Simulation summary

r²SCAN+rVV10//rev-vdW-DF2 gives the surface reaction CHCHO_ads → C2H2_ads + O_ads on single-crystal Mo(110) (remark: not checked against measurements) a reaction energy with each species adsorbed separately of -2.56 eV.